* clean (110)-oriented InP surface, surface P atom (bonded to In, and to F and Cl of the adsorbate; 1.8 Å above the adsorbate-free surface's top heavy atom) beside reacted ClF3 (split into Cl (on In and P), 2 × F (on In) and F (on P)), coverage 0.68 per nm²: HSE06 ΔSCF on r2SCAN+rVV10 geometries (remark: its lab check passed, but had no case like this; other products may be lower; less sure, as electrons probably drifted into a level that the hole pulls down) core-level P 2p3/2 binding energy (from the vacuum level of the adsorbate-free surface, calibrated to one measured line) 136.72 eV, core-level P 2p3/2 binding-energy shift (relative to the substrate's own line) 3.38 eV
* amorphous In-Ga oxide (In:Ga = 3:1), H atom (neighbours In at 1.79 Å (which has 4 O), In at 1.88 Å (5 O); nearest O at 2.51 and 2.52 Å) at interstitial H (charge -1; as H on metal; nearest metals In at 1.8 Å, In at 1.9 Å, In at 3.0 Å, In at 3.1 Å and In at 3.1 Å): DFT-r2SCAN (remark: such values missed their lab check, which had only other elements; a learned potential made the glass; usually not the lowest form at this charge) quadrupole coupling C_Q of ²H 0.074 MHz, field-gradient asymmetry η 0.15
* amorphous indium gallium oxide with an atomic In:Ga ratio of 2:1, In atom (with a share of the trapped electrons; neighbours O at 2.18, 2.24, 2.25 and 2.36 Å; nearest metal In at 3.08 Å; 1.6 Å from the defect) at an O vacancy holding one H (charge -1; as H on metal; the missing O was bonded to 2 In and 2 Ga; nearest metals In at 1.6 Å, In at 2.0 Å, Ga at 2.2 Å, Ga at 3.0 Å and Ga at 3.3 Å): LAK ΔSCF on r2SCAN geometries (remark: not checked against measurements; a learned potential made the glass; it may ionize in a larger cell; metals trap two of the electrons, and in HSE06 such forms are almost never as stable as charge +1; includes a lasting rearrangement of the glass; without the cell's charged background, about 0.2 eV higher per unit of positive charge) core-level In 3d binding-energy shift (relative to its element's mean in the defect-free film) -0.76 eV
* amorphous phase of Al₃O₃N, one Kr atom, at one cell's bottleneck, centred 2 Å from the nearest atom of the undisturbed glass, closest contact Kr to Al 2.44 Å: transition-state theory on r2SCAN+rVV10 (remark: not checked against measurements; a learned potential made the glass; bonds of the glass change; what the saddle joins is unconfirmed; the top is approximate, as no saddle converged; uncertain by an order of magnitude or more; a real film may be far more permeable) log10 of the permeability in mol/(m s Pa) (that cell's, dilute gas, 25 °C) -117.2, log10 of the permeability in mol/(m s Pa) (that cell's, dilute gas, 200 °C) -79.3, log10 of the permeability in mol/(m s Pa) (that cell's, dilute gas, 400 °C) -60.1
* hydroxylated α-phase Al₂O₃(0001) at 15.3 bridging OH per nm², reaction O-Ti(OiPr)3* + H2O → O-Ti(OH)(OiPr)2* + iPrOH (co-reactant's ligand exchange; following O-H* + Ti(OiPr)4 → O-Ti(OiPr)3* + iPrOH; the grafted Ti is bonded to one O and two OH of the surface), 1.37 nm² cell: r2SCAN+rVV10 (remark: not checked against measurements) adsorption energy before reaction (negative if bound) -0.82 eV, reaction energy (from the separated reactants to the separated products) 0.33 eV, reaction energy (from the separated reactants to the separated products, at the best site found) 0.23 eV, reaction energy (from the separated reactants to the adsorbed products, before desorption) -0.39 eV, desorption energy of the gaseous product 0.72 eV
* a Ge vacancy near the interface of SiO2 on Si0.75Ge0.25(110) strained to Si, 6.8 Å into the Si0.75Ge0.25 from interface 1, at a site bonded to 1 Ge + 3 Si, Fermi level at the VBM of Si0.75Ge0.25, against Ge: DFT-HSE06 (remark: one site in one model; the defect moves or rebonds away from this site; not checked against measurements) formation energy (charge -3) 5.99 eV
* H interstitial in amorphous In-Si-O (In:Si = 5:1), 155-atom sample no. 6, Fermi level at the conduction band minimum, against ½H2: DFT-HSE06 (remark: a learned potential made the glass; not checked against measurements; includes a lasting rearrangement of the glass) formation energy at the most stable site (charge -1, as a hydroxyl beside two trapped electrons) -0.44 eV
* Ti₂N [P4₂/mnm], gallium dopant on a nitrogen site (Ga_N): RPBE on r2SCAN geometries (remark: not checked against measurements) solution energy (against bulk Ga and N2) 6.05 eV
* underdense amorphous InGaZnO₄ of density 4.75 g/cm³, O atom (bonded to 2 In and 1 Zn; 2.22 Å from the defect) at interstitial H (charge -1; as a hydroxyl; nearest metals In at 2.5 Å, Zn at 2.7 Å, Zn at 2.7 Å, In at 3.6 Å and Ga at 3.6 Å): LAK on r2SCAN geometries (remark: such values missed their lab check; a learned potential made the glass; metals trap two of the electrons, and in HSE06 such forms are almost never as stable as charge +1) quadrupole coupling C_Q of ¹⁷O 4.94 MHz
* Nb_2/m-HfO₂(1̄11) with 2.3 terminal OH/nm² and 2.3 bridging OH/nm², unreacted with the surface: rev-vdW-DF2 (remark: the same calculation in r2SCAN+rVV10 missed its lab check; rests on an intact structure that is metastable against reacting with the surface; the heaped form may be barely stable, or a saddle) energy of the heaped or upright form less the flat-lying form 1.88 eV
* one N-for-Sc substitution 2.6 Å deep in ScSi(010) with Sc termination, axes c < a < b, N relaxes off the site: rev-vdW-DF2 (remark: this method missed its lab check on pure metals; reference state: run without spin, though it may be magnetic; reference state: metastable, as the impurity lies lower away from the site) segregation energy (from the like site 4.8 Å deep, negative if this site is favored) -0.29 eV
* amorphous In-Ga oxide (In:Ga = 1:1), In atom (bonded to 5 O; 3.51 Å from the defect) at an O vacancy holding one H (charge +1; as H on metal; the missing O was bonded to 3 Ga; nearest metals Ga at 1.7 Å, Ga at 2.0 Å, Ga at 2.3 Å, Ga at 3.3 Å and In at 3.5 Å): HSE06 on r2SCAN geometries (remark: such values missed their lab check, which had only other elements; a learned potential made the glass) quadrupole coupling C_Q of ¹¹⁵In 301 MHz
* gas-phase conversion of WClF₅ to WCl₂F₄ via protonolysis by HCl with release of HF: PW6B95-D3(BJ)//ωB97X-D3(BJ) (remark: the same calculation in ωB97M-V missed its lab check on transition metals' reaction enthalpies) reaction enthalpy at 298 K 28.7 kJ/mol
* hexagonal GeO₂, aluminum-phosphorus pair (Al_Ge–P_Ge), in its lowest form at each charge: DFT-HSE06 (remark: not checked against measurements) relaxation volume (charge 0) -5.1 Å³, slope of the formation energy with tensile biaxial strain in the (001) plane (charge 0) 7 meV/%, slope of the formation energy with tensile strain under uniaxial stress along [100] (charge 0, minimum over orientations) -14 meV/%, slope of the formation energy with tensile strain under uniaxial stress along [100] (charge 0, maximum over orientations) 19 meV/%
* the reaction cyclo[C(CHCH2)CH(O)CHCHCH]* → cyclo[C(CHCH)CH(O)CHCHCH]* + H* on Rh(100): harmonic transition-state theory on r2SCAN+rVV10//rev-vdW-DF2 (remark: the same calculation in rev-vdW-DF2 missed its lab check on barriers) log10 of the forward rate constant in s⁻¹ (200 °C) 9.6, log10 of the forward rate constant in s⁻¹ (300 °C) 10.2, log10 of the forward rate constant in s⁻¹ (400 °C) 10.6, log10 of the backward rate constant in s⁻¹ (300 °C, per site at unit coverages) 7.9
* Si [Fd-3m], Sb on Si's site at the Frank partial of vacancy type, Burgers vector 1/3⟨111⟩, line along ⟨110⟩, fault plane (111), core structure: 5/7 ring, with every atom fourfold, one defect per 15.4 Å of line: DFT-r2SCAN distance from Sb to its nearest atom (at the core, charge +1) 2.60 Å, Löwdin charge of Sb (at the core, charge +1) 0.28 e, distance of its best site from the core's centre (charge +1) 3.7 Å, excess Voronoi volume of its best site in the clean core (charge +1) 9.8 %
* aqueous equilibrium [Bi(SO4)(H2O)6]⁺ + SO4²⁻ ⇌ [Bi(SO4)2(H2O)6]⁻, ligand, in any protonation state: sulfate: r2SCAN-D4/SMD//B3LYP-D4 with no outer waters (remark: the same calculation in ωB97M-V/SMD missed its lab check; the method's mean absolute error on like measurements is 10.1 log units) log10 of the binding constant at 25 °C 11.3
* MoN [Pnma], added Ta atom, having taken the site of one Mo, which it pushed off: DFT-r2SCAN Bader charge of Ta 2.01 e, magnetic moment of Ta 0 μB, relaxation volume 25.1 Å³, shortest Ta-N distance 2.13 Å, shortest Ta-Mo distance 2.70 Å
* AlN(112̄0) slab, otherwise clean, reaction C2H5* + H* → C2H6(g) (recombinative desorption) at two bonded surface atoms (Al-C2H5 and N-H), 1.07 nm² cell: RPBE//r2SCAN+rVV10 (remark: r2SCAN+rVV10 missed its lab check on barriers) activation barrier 1.45 eV
* Cu(acac)2* → Cu(CH₃C(O)CHC(CH₂)O)(acac)* + H* on Al-terminated θ-CuAl₂(001) with 2.7 C₂H₅ nm⁻² preadsorbed, 1.83 nm² cell, acac: acetylacetonate: optB88-vdW//rev-vdW-DF2 (remark: the same calculation in rev-vdW-DF2 missed its lab check on clean surfaces' barriers; the surface itself rearranges; it may split as it lands) activation barrier from the adsorbed reactant 1.09 eV
* CH₄* → CH₃* + H* on Cl-precovered, Si-terminated NbSi₂(101̄2) (3.9 Cl/nm²), 1.53 nm² cell: RPBE//rev-vdW-DF2 activation barrier from the adsorbed reactant 1.60 eV, reverse activation barrier from the separately adsorbed products 1.61 eV, energy of the transition state relative to the gas-phase reactant 1.68 eV, energy of the transition state less that on the clean surface, both relative to the gas 0.24 eV
* uncovered (111) face of In₂O₃ in its bixbyite form, surface In atom (bonded to 5 O, and to Cl of the adsorbate; 0.8 Å below the adsorbate-free surface's top heavy atom; one of 2 alike) beside reacted SiH2Cl2 (split into ClH2Si (on O) and Cl (on In)), coverage 0.56 per nm²: PBEsol ΔSCF on r2SCAN+rVV10 geometries (remark: its lab check passed, but had no case like this; other products may be lower) core-level In 3d5/2 binding-energy shift (relative to the substrate's own line) -0.02 eV
* Sc diffusion along the (11-22)[1-100] symmetric tilt grain boundary in hcp Ru: DFT-r2SCAN (remark: this method missed its lab check) segregation energy from its most stable site in bulk Ru (negative if bound) -0.53 eV
* bare Cu(110), ordered monolayer of the thiol C10H5F17S (R-SH → RS* + ½ H2, R = 1H,1H,2H,2H-perfluorodecyl), 3.19 molecules per nm², 2 per cell: rev-vdW-DF2 (remark: this kind of calculation missed its lab check; without the metal adatoms that real thiolates bind; such tilts were far too large) mean tilt of the tails from the surface normal 40.5 degrees
* O_i near the a-Al₂O₃/bixbyite In₂O₃(001) interface, 0.4 Å into the amorphous Al2O3 from interface 2, bonded to 2 Al + 1 In at charge +2, bonded to 4 Al at charge -2: DFT-r2SCAN (remark: one site in one model; one charge is only metastable; the glass itself may hold the carrier; the defect moves or rebonds away from this site; its depth differs with its charge; the same calculation in HSE06 missed its lab check) transition level above valence band of bixbyite In2O3 (+1/0) 0.34 eV
* GaN, calcium-gallium pair (Ca_Ga–Gaᵢ), charge +2, atom: N with 3 Ga at 1.87 to 1.96 Å and 1 Ca at 2.09 Å, 2.1 Å from the defect: r2SCAN ΔSCF (remark: such values missed their lab check) core-level N 1s binding-energy shift (relative to the perfect crystal) -0.20 eV, initial-state part of the N 1s shift (relative to the perfect crystal) -0.19 eV, final-state (screening) part of the N 1s shift (relative to the perfect crystal) -0.01 eV
* (0001)-oriented β-Si₃N₄ with surface concentrations of 6.0 × 10¹⁴ OH/cm² and 6.0 × 10¹⁴ NH/cm², surface N atom (bonded to 2 H and 2 Si; donating 2 H bonds to O; 1.3 Å below the adsorbate-free surface's top heavy atom) beside intact adsorbed BF3, coverage 0.67 per nm²: r2SCAN ΔSCF on r2SCAN+rVV10 geometries (remark: its lab check passed, but had no case like this; the surface is metastable, as it has a lower form; a bond of the surface opens) core-level N 1s binding energy (from the vacuum level of the adsorbate-free surface, calibrated to one measured line) 405.41 eV, core-level N 1s binding-energy shift (relative to the substrate's own line) 2.58 eV, initial-state part of the N 1s shift (relative to the substrate's own line) 1.88 eV, final-state (screening) part of the N 1s shift (relative to the substrate's own line) 0.70 eV
* amorphous SiO₂ surface with 4.1 OH groups per nm², band of the bend of OH bonded to Si (mixed with the motion of the slab's own bonds; the 3rd highest in wavenumber of 3 such; one mode per cell) at the reacting site before the step O-H* + SiMe3(OEt) → O-SiMe2(OEt)* + CH4, 1.5 nm² cell: DFT-PBEsol (remark: such values missed their lab check in r2SCAN+rVV10; one small patch, and a learned potential made the glass; less sure, as it couples to atoms that were held) harmonic wavenumber 814 cm-1
* amorphous In-Ga-Zn-O (In:Ga:Zn = 2:3:1), O atom (bonded to 1 In and 2 Ga; 3.09 Å from the defect) at an O vacancy holding one H (charge +1; as H on metal; the missing O was bonded to 3 In; nearest metals In at 2.0 Å, In at 2.1 Å, In at 2.4 Å, Ga at 3.1 Å and Zn at 3.3 Å): DFT-r2SCAN (remark: not checked against measurements; a learned potential made the glass; without the cell's charged background, about 0.2 eV higher per unit of positive charge; with the core hole its sign may differ) initial-state O 1s binding-energy shift (relative to its element's mean in the defect-free film) -0.12 eV, initial-state O 1s binding-energy shift (relative to the same atom without the defect) 0.02 eV
* 4H-SiC [P63mc], interstitial F, 4H polytype, charge +1: DFT-r2SCAN (remark: rough, as an atom is too loosely held to be harmonic) stretching force constant between F and C (the nearest C) 10.0 eV/Å², stretching force constant between F and Si (the nearest Si) 11.6 eV/Å², stretching force constant between F and C (the 2nd nearest C) 6.6 eV/Å², stretching force constant between F and Si (the 2nd to 3rd nearest Si) 3.2 eV/Å²
* amorphous gallium zinc oxide with an atomic Ga:Zn ratio of 1:1, Zn atom (bonded to 4 O; 3.12 Å from the defect) at an O vacancy holding one H (charge -1; as H on metal; the missing O was bonded to 2 Ga and 2 Zn; nearest metals Ga at 1.1 Å, Ga at 1.7 Å, Zn at 2.3 Å, Zn at 2.4 Å and Zn at 3.5 Å): DFT-r2SCAN (remark: such values missed their lab check; a learned potential made the glass; metals trap two of the electrons) quadrupole coupling C_Q of ⁶⁷Zn 13.3 MHz, field-gradient asymmetry η 0.68
* monoclinic HfO₂, space group P21/c, doped with magnesium (3.12% of cation sites) and containing 1.56% compensating oxygen vacancies, clamped to the polar phase's (001) plane at +2% biaxial strain, in its own lowest orientation, one quasi-random Hf31MgO63 cell: DFT (LDA) (remark: not checked against measurements) energy relative to the polar Pca21 film -82.1 meV per formula unit